Computed values

InGaZnO4 (amorphous, low density, 5.24 g/cm³), O atom (bonded to 2 In and 1 Zn; 2.83 Å from the defect) at interstitial H (charge -1; as H on metal; nearest metals In at 1.8 Å, Zn at 2.0 Å, Zn at 2.4 Å, Zn at 2.5 Å and In at 3.2 Å) by HSE06 on r²SCAN geometries (remark: such values missed their lab check; a learned potential made the glass; usually not the lowest form at this charge) -> ¹⁷O C_Q 4.82 MHz